DFT results

crystal	symmetry	case	theory	remark	result
monoclinic CeWO4	C2/c, monoclinic	-	SOGGA	doubtful: it includes the strain energy of another functional's geometry	ΔEf -2.61 eV per atom
rhombohedral CS14	R-3m, rhombohedral	at a pressure of 3 GPa	r2SCAN+D3(BJ)	-	change in cell volume -14.69 %